ZrNb2Pt [Ama2], 3 GPa by r2SCAN-L -> DOS near EF (about ±0.2 eV) 0.665 states/eV per atom
Mg4AuCu2Ga [R-3m] by HSEsol -> cell volume per atom 16 Å3/atom
Cd3STe2 [Imm2] by WC -> calculated electronic band gap 0.6 eV
Sb2Si3S9 [P6_3/m], -1% isotropic strain within the (0001) plane by rev-vdW-DF2 -> conduction-band effective mass 0.82 m0
FeCo3Si2 [C2/m] by MACE-MPA-0 (machine-learned potential) (remark: doubtful) -> C44 60.41 GPa, VRH Poisson's ratio 0.377, longitudinal sound velocity vl (polycrystalline) 6.304 km/s, polycrystalline transverse sound velocity 2.800 km/s, Debye temperature from elastic constants 424.6 K
Mg2In4AlZnSn4 [I222], -0.5% isotropic strain within the (010) plane by PET-MAD-S 1.6 (machine-learned potential) -> cell volume per atom 25 Å3/atom
Li6LaSc [P4/mmm], on the lattice of Mg6LaSc by WC -> calculated electronic band gap 0.0 eV
Sr2SiH8 [C2/m] by HSE (remark: doubtful: it includes the strain energy of another functional's geometry) -> formation energy from the elements -0.3 eV atom⁻¹